Simulation summary

1. aluminum arsenide [F-43m], interstitial Cu at the As core of the 60° perfect dislocation, Burgers vector 1/2⟨110⟩, line along ⟨110⟩, glide plane (111), core structure: glide set, with a 5/7 ring and a single period, one defect per 16.1 Å of line: HSE06 on r2SCAN geometries (remark: not checked against measurements) lowest-formation-energy charge state in the dislocation core, E_F at midgap 1 e, ground-state charge of the defect in bulk material away from the dislocation, E_F at the middle of the band gap 1 e
2. an extra La atom in amorphous La2Si2O7, Fermi level at mid-gap: PBEsol on r2SCAN geometries (remark: not checked against measurements; a learned potential made the glass) equilibrium charge state 3 e
3. interstitial Ni in amorphous Hf2Si2O5N2, Fermi energy at midgap: PBEsol on r2SCAN geometries (remark: not checked against measurements; a learned potential made the glass) equilibrium charge state 0.00 e
4. SiC [P63mc], Sc on Si's site at the Si core of the Frank partial of vacancy type, 4H polytype, Burgers vector 1/4[0001], line along ⟨11-20⟩, fault plane (0001), lowest core structure found, one defect per 12.3 Å of line: HSE06 on r2SCAN geometries (remark: not checked against measurements) lowest-formation-energy charge state in the dislocation core, E_F at midgap 0.00 e, ground-state charge of the defect in bulk material away from the dislocation, E_F at the middle of the band gap -1 e, ε(+1/0) − E_VBM,bulk at the core 1.31 eV, ε(0/-1) − E_VBM,bulk at the core 1.86 eV, (0/-1) transition level above the bulk valence band maximum for the defect in bulk material 0.45 eV
5. interstitial Pt in amorphous HfO2, Fermi energy at midgap: r2SCAN meta-GGA (remark: not checked against measurements; a learned potential made the glass) equilibrium charge state 0.00 e